First-principles data

| formula | space group | system | functional | remark | result |
|---|---|---|---|---|---|
| TiNi2Al5 | I4/mmm | (100) surface, 5.9 Å film | LDA | - | WF 4.56 eV |
| Sr4Mg3Al intermetallic | P4/mmm | neutral Sr-site vacancy (8-fold site), 32-atom supercell, referenced to the pure elements | BEEF-vdW | doubtful: it includes the strain energy of another functional's geometry | formation energy 1.34 eV |
| LaAu2In2 intermetallic | I4/mmm | (100) face, 4.4 Å slab | r2SCAN | - | surface energy σ 0.92 J m⁻² |
| cesium telluride Cs2Te3 | Immm | (100) face, 8.8 Å slab | HSEsol | - | electron affinity χ 2.57 eV |
| Ga2InAsSb2 | Pm | neutral As-site vacancy (next to 4 Ga), 24-atom supercell, referenced to the pure elements | PET-OMat-S (machine-learned potential) | - | formation energy 2.43 eV |
| indium aluminum sulfide InAlS2 | I4/mcm | (100) face, 11.7 Å slab | r²SCAN+D4 | - | calculated band gap E_g 0.16 eV |
| Hf2VRh5 intermetallic | Pbam | Zr on the Hf site, site fraction 1/8 | HISS | - | density of states within about 0.4 eV of the Fermi energy 0.406 states/eV per atom |
| Mg2Mn2TeSe3 | Fmm2 | - | PBEsol | not the ground state | compression modulus 49 GPa |
| rhodium bismuth sulfide RhBiS | P213 | - | mBJ | - | onset energy of strong light absorption (abs. coeff. 10/μm) 1.199 eV; reflectance at 589 nm 51.57 %; refractive index at 589 nm 3.889; imaginary refractive index (589 nm) 2.867; refractive index at 193 nm 1.456; imaginary refractive index (193 nm) 1.582 |
| Y2SnC | P63/mmc | (10-10) surface, 9.3 Å film | r2SCAN | - | density of states within about 0.2 eV of the Fermi energy 0.392 states/eV per atom |
| YScCu intermetallic | I4mm | (110) face, 9.4 Å slab | r²SCAN+D3(BJ)-ATM | - | surface energy σ 1.25 J m⁻² |
| scandium indium sulfide ScInS3 | - | atomically thin sheet | BLYP | - | electron affinity χ 4.32 eV |
| BaZn5 intermetallic | Cmcm | Au on the Zn site (site 2 of 3), site fraction 1/20 | r²SCAN+D4 | - | ΔE_sub -0.49 eV |
| VNb2CN2 | P3m1 | neutral vanadium-site vacancy (next to 3 C and 3 N), 48-atom supercell, referenced to the pure elements | PBEsol | - | formation energy 4.18 eV |
| magnesium yttrium copper germanide Mg2YCu2Ge2 | R-3m | (11-20) face, 8.4 Å slab | HSE06 | - | calculated band gap E_g 0.00 eV |
| calcium palladium silver silicide CaPdAgSi2 | I-4m2 | - | HSE06 | - | calculated band gap E_g 0.00 eV |
| CsIBr2 | R-3m | - | vdW-DF3-opt1 | without LO-TO splitting | maximum zone-center phonon frequency (no LO-TO splitting) 167 cm-1 |
| SrRuSn3 intermetallic | I4mm | (100) face, 4.8 Å slab | r2SCAN | - | WF 3.88 eV |
| Co2NiRu5Ge2Si6 | P1 | - | MACE-MPA-0 (machine-learned potential) | - | formation energy referenced to the R3 phases of CoNi3GeSi3 and CoRu3GeSi3 -1.257 meV/atom |
| Y2Cu2Ga | Immm | (100) surface, 6.2 Å film | HSE06 | - | calculated band gap E_g 0.00 eV |
| Ge3Sb2Se3Te3 | P1 | neutral O in an interstitial position, 33-atom supercell, referenced to the pure elements | rVV10 | - | formation energy -0.68 eV |
| NbIr4Al5 | P4/mmm | Sn substituting for Al (site 3 of 3), 1 in 20 | HSE06 | - | ΔE_sub 3.36 eV |
| In2Te5 | C2/m | - | HSE06+D3 | - | calculated band gap E_g 1.21 eV |
| gold indium antimonide Au3In2Sb | Cmcm | - | PBEsol | - | compression modulus 91 GPa |
| MnAsS4 | C2/m | atomically thin sheet, 2-layer slab | HSEsol | - | net magnetic moment μ 0.39 μB per atom |
| Hf2TiSnS8 | C2/m | sheet, 2 layers | r²SCAN+D3(BJ) | - | electron affinity χ 5.80 eV |
| ZrSSe | Pmn21 | sheet, 5 layers | rVV10 | doubtful | electron affinity χ 5.32 eV |
| Zn2Hg3Se2Te3 | Cm | - | PBEsol+D3(BJ) | doubtful: it includes the strain energy of another functional's geometry | enthalpy of formation -0.13 eV atom⁻¹ |
| tetragonal zircon VBiO4 | - | Ir on the Bi site, site fraction 1/6 | HSE06 | - | calculated max. energy gap near E_F 2.912 eV; calculated energy of the lowest unoccupied state relative to the highest occupied state 2.912 eV |
| rubidium selenide RbSe3 | P-1 | - | PBEsol | doubtful: it relaxed to a cell whose proportions differ from the given one's by over 8% | enthalpy of formation -0.50 eV atom⁻¹ |
| W3Mo3Al2 intermetallic | R32 | (10-10) face, 4.0 Å slab | LDA | - | WF 4.14 eV |
| Be2H3BO5 | P1 | sheet, 1 layer | rVV10 | doubtful | electron affinity χ 1.23 eV |